Computed values

1. Mg-Ag-Bi compound MgAgBi in P4/nmm, sulfur at the bismuth position, substitution level 1/8: HSE06 electronic DOS in a window of about ±0.4 eV centered on the Fermi energy 0.183 states/eV per atom
2. MgCu2O3 (magnesium copper oxide) in Pmmn, carbon at the oxygen position (4-fold site), substitution level 1/24: HSE06 electronic DOS in a window of about ±0.4 eV centered on the Fermi energy 0.198 states/eV per atom
3. Ba-Rh-Ir-Sn compound BaRhIrSn2 in P4/nmm: r²SCAN+SOC electronic DOS in a window of about ±0.4 eV centered on the Fermi energy 0.631 states/eV per atom
4. Co-Al compound CoAl5 in P-3m1, germanium at the aluminum position (site 2 of 3), substitution level 1/20: rVV10 electronic DOS in a window of about ±0.4 eV centered on the Fermi energy 0.534 states/eV per atom, spin polarization near the Fermi level -13.93 %, cell spin magnetic moment 1.927 Bohr magnetons, largest on-site spin moment 0.568 Bohr magnetons
5. PtCu6Zn in P-6m2, Cd substituting for Cu (site 1 of 2), 1 in 18: r²SCAN electronic DOS in a window of about ±0.4 eV centered on the Fermi energy 0.335 states/eV per atom
6. Ca-Mg-Zn compound CaMg2Zn9 in C2/m: HSEsol electronic DOS in a window of about ±0.4 eV centered on the Fermi energy 0.254 states/eV per atom
7. ZrSb (zirconium antimonide) in Cmcm, neutral missing antimony atom (9-fold site), simulation box of 36 atoms: HSEsol electronic DOS in a window of about ±0.4 eV centered on the Fermi energy 0.462 states/eV per atom
8. As2Te5 in C2/m, neutral missing arsenic atom, simulation box of 35 atoms: vdW-DF electronic DOS in a window of about ±0.4 eV centered on the Fermi energy 0.336 states/eV per atom
9. Pt-Pd-In compound PtPd3In4 in R3, neutral palladium self-interstitial, simulation box of 32 atoms: HSE06 electronic DOS in a window of about ±0.4 eV centered on the Fermi energy 0.240 states/eV per atom
10. LaRh6Ge3As in P-6m2, aluminum at the germanium position, substitution level 1/9: r²SCAN+rVV10+SOC electronic DOS in a window of about ±0.4 eV centered on the Fermi energy 0.373 states/eV per atom
11. ordered ScTe0.5Se0.5 in R3m, iodine at the tellurium position, substitution level 1/7: vdW-DF3-opt2 electronic DOS in a window of about ±0.4 eV centered on the Fermi energy 0.607 states/eV per atom
12. SrCu2O3 (strontium copper oxide) in Cmmm: HSE06 electronic DOS in a window of about ±0.4 eV centered on the Fermi energy 0.236 states/eV per atom
13. Ca-Ag-Cu-Ni compound CaAgCu3Ni in Cm: r²SCAN electronic DOS in a window of about ±0.4 eV centered on the Fermi energy 0.341 states/eV per atom, G_H 47.59 GPa, aggregate Young's modulus Y (VRH) 124.6 GPa, mixing enthalpy with respect to F-43m CaAgCu4 and F-43m CaAgNi4 -17.11 meV/atom, Hill-averaged Poisson ratio 0.309, longitudinal wave speed c_L in a polycrystal 4.777 km/s
14. Nb-W-Ir compound Nb6WIr in Amm2: AM05 electronic DOS in a window of about ±0.4 eV centered on the Fermi energy 0.695 states/eV per atom
15. SrCa3Hf4Sb8 (strontium calcium hafnium antimonide) in R-3m: r²SCAN electronic DOS in a window of about ±0.4 eV centered on the Fermi energy 0.191 states/eV per atom, mixing enthalpy with respect to R-3m CaHfSb2 and R-3m SrHfSb2 4.645 meV/atom
16. Zr3Se2Te4 in P-3m1, neutral Zr vacancy (next to 6 Te), 36-atom cell: HSE06+D3(BJ) electronic DOS in a window of about ±0.4 eV centered on the Fermi energy 0.256 states/eV per atom